{"formula": "OsSe2", "sg": "Pa-3", "xc": "PW91", "remark": "doubtful", "DOS near EF (about ±0.4 eV) [states/eV per atom]": 0.082}
{"formula": "AgAl", "sg": "Pmmn, #59", "case": "V_Al^0, 32-atom supercell at -1.2% (010) epitaxial strain", "xc": "r²SCAN", "DOS near EF (about ±0.4 eV) [states/eV per atom]": 0.252}
{"formula": "MnFePtNi", "sg": "P4mm", "case": "Ag substituting for Fe, 1 in 8", "xc": "LDA", "DOS near EF (about ±0.4 eV) [states/eV per atom]": 0.997, "spin polarization ratio near the Fermi energy [%]": -3.19, "M_tot per cell [μ_B]": 3.765, "max. atomic spin moment ms [μ_B]": 2.901}
{"formula": "NbS2Se2Ta", "sg": "P3m1, #156", "case": "Br_Se (site 1 of 4), 25% Br substitution", "xc": "LDA", "remark": "doubtful", "DOS near EF (about ±0.4 eV) [states/eV per atom]": 0.558}
{"formula": "CuS3Sc2Se", "sg": "P-6m2, #187", "xc": "LDA", "DOS near EF (about ±0.4 eV) [states/eV per atom]": 0.326, "max. atomic spin moment ms [μ_B]": 0.000}
{"formula": "In2CN", "sg": "R-3m", "case": "neutral N vacancy, 28-atom cell", "xc": "r²SCAN", "DOS near EF (about ±0.4 eV) [states/eV per atom]": 0.320}
{"formula": "Ge2Si2TaTi", "sg": "F222, #22", "xc": "WC", "DOS near EF (about ±0.4 eV) [states/eV per atom]": 0.297}
{"formula": "Bi4P4S3Te3", "sg": "P2/m, #10", "xc": "AM05", "DOS near EF (about ±0.4 eV) [states/eV per atom]": 0.404}